| crystal | symmetry | theory | E_form [eV per atom] |
|---|---|---|---|
| Sc₄Pd₂AgIn | R3̄m | PET-OMat-S (machine-learned potential) | -0.60 |
| CsTl₂NbSe₄ | I4̄2m | HSE06 | -0.88 |